Calculated properties

InY17Ba6O32 [Pm]; r2SCAN+rVV10; ρ: 5.79 g cm⁻³; E_compound − E_competing phases: 45 meV per atom; cohesive energy: 6.83 eV per atom
Th4YN5 [R-3m]; r²SCAN; ρ: 10.75 g cm⁻³; E_compound − E_competing phases: 18 meV per atom; cohesive energy: 6.94 eV per atom; DOS at the Fermi level: 0.40 per eV per atom
V2O5 [P4/n]; r2SCAN+U; ρ: 3.41 g cm⁻³; E_compound − E_competing phases: -61 meV per atom; vs expt.: V2O5 (shcherbinaite, Pmmn): density 3.36 g/cm³ (synthetic)
HgNH2Cl [Pmma]; r2SCAN+rVV10; ρ: 5.60 g cm⁻³; E_compound − E_competing phases: 124 meV per atom; cohesive energy: 2.76 eV per atom; vs expt.: HgNH2Cl (phase not stated): density 5.7 g/cm³ (293 K)
AuCsSi2Br6 [Pa-3]; r²SCAN; ρ: 4.20 g cm⁻³; E_compound − E_competing phases: 18 meV per atom; cohesive energy: 3.11 eV per atom
Cs3TaTe4 [Pnma]; r2SCAN+rVV10; ρ: 4.94 g cm⁻³; E_compound − E_competing phases: -95 meV per atom; cohesive energy: 3.63 eV per atom
BeNH [P4/nmm]; vdW-DF-cx; ρ: 1.85 g cm⁻³; E_compound − E_competing phases: 1 meV per atom
LBO (LiB3O5) [Pna21]; r²SCAN; ρ: 2.48 g cm⁻³; E_compound − E_competing phases: -2 meV per atom; cohesive energy: 6.40 eV per atom; vs expt.: density 2.47 g/cm³ (single crystal)
Dy2O2Se [P-3m1]; r²SCAN; ρ: 8.42 g cm⁻³; E_compound − E_competing phases: -98 meV per atom
Sn2Cd2GeTe3Se2 [R3m]; r²SCAN; ρ: 5.84 g cm⁻³; E_compound − E_competing phases: 42 meV per atom; cohesive energy: 2.82 eV per atom
Pd4AgO5 [P4_2/m]; r²SCAN; ρ: 7.87 g cm⁻³; E_compound − E_competing phases: 12 meV per atom; cohesive energy: 3.86 eV per atom; DOS at the Fermi level: 0.35 per eV per atom
SrBeSi [P63/mmc]; r²SCAN; ρ: 3.19 g cm⁻³; E_compound − E_competing phases: 43 meV per atom; cohesive energy: 3.75 eV per atom; DOS at the Fermi level: 0.22 per eV per atom
CaFe2O4-type Y2SrO4; r²SCAN; ρ: 5.35 g cm⁻³; E_compound − E_competing phases: -11 meV per atom; cohesive energy: 6.68 eV per atom; vs expt.: density 5.28 g/cm³ (ceramic, 298 K, bulk density of sintered sample, 98.8% dense)
Sn2BaNa6O6 [R-3]; r²SCAN; ρ: 4.13 g cm⁻³; E_compound − E_competing phases: 149 meV per atom; cohesive energy: 3.71 eV per atom
Ho3AsSeS [P63mc]; r2SCAN+rVV10; ρ: 8.39 g cm⁻³; E_compound − E_competing phases: 26 meV per atom; DOS at the Fermi level: 0.27 per eV per atom
SrSi2 [P-3m1]; r²SCAN; ρ: 3.40 g cm⁻³; E_compound − E_competing phases: 5 meV per atom; cohesive energy: 4.13 eV per atom; DOS at the Fermi level: 0.17 per eV per atom; vs expt.: SrSi2 (cubic, P4332): density 3.35 g/cm³
SrTiN2 [P4/nmm]; r²SCAN; ρ: 4.68 g cm⁻³; cohesive energy: 5.62 eV per atom
Ni6Sm3Sb5 [P2_1/m]; r2SCAN+rVV10; ρ: 8.90 g cm⁻³; E_compound − E_competing phases: -2 meV per atom; DOS at the Fermi level: 0.49 per eV per atom
NbAu2CuTeSe3 [Cm]; r²SCAN; ρ: 7.10 g cm⁻³; E_compound − E_competing phases: 56 meV per atom; cohesive energy: 3.81 eV per atom
GeSiBr [P-3m1]; rev-vdW-DF2; ρ: 3.83 g cm⁻³; E_compound − E_competing phases: 42 meV per atom
Lu5Mo2O12 [C2]; r2SCAN+U; ρ: 8.74 g cm⁻³; E_compound − E_competing phases: -1 meV per atom
Ga2BaSi2As2 [R-3m]; r2SCAN+rVV10; ρ: 4.80 g cm⁻³; E_compound − E_competing phases: 67 meV per atom; cohesive energy: 3.95 eV per atom
Si2TeS [Cc]; r2SCAN+rVV10; ρ: 3.42 g cm⁻³; E_compound − E_competing phases: 75 meV per atom; cohesive energy: 4.05 eV per atom
Bi11Mg12Ba6Sb [P31m]; r²SCAN; ρ: 5.73 g cm⁻³; E_compound − E_competing phases: 0 meV per atom; cohesive energy: 2.83 eV per atom
GaSiTe [R-3m]; r2SCAN+rVV10; ρ: 4.69 g cm⁻³; E_compound − E_competing phases: 25 meV per atom; cohesive energy: 3.70 eV per atom
BiPo2Te2 [R-3m]; rev-vdW-DF2; ρ: 8.36 g cm⁻³; DOS at the Fermi level: 0.64 per eV per atom
Bi3Rh [Pnma]; vdW-DF-cx; ρ: 11.43 g cm⁻³; DOS at the Fermi level: 0.55 per eV per atom; vs expt.: density 11.34 g/cm³ (powder, 293 K, annealed at 250 C, immersion in CCl4)
MgAgAs-type PtTiGe; r²SCAN; ρ: 9.97 g cm⁻³; E_compound − E_competing phases: -234 meV per atom; cohesive energy: 5.71 eV per atom
Nb5Ti [P-3m1]; r2SCAN+rVV10; ρ: 7.98 g cm⁻³; E_compound − E_competing phases: 17 meV per atom; cohesive energy: 6.41 eV per atom; DOS at the Fermi level: 1.29 per eV per atom
GaIn8Mo2 [P4/mmm]; r²SCAN; ρ: 7.34 g cm⁻³; cohesive energy: 3.00 eV per atom; DOS at the Fermi level: 0.319 per eV per atom
Dy7ScMo6O30 [R-3], no spin; r2SCAN+U; ρ: 7.10 g cm⁻³
Ge4SeS7 [Cc]; optB86b-vdW; ρ: 3.26 g cm⁻³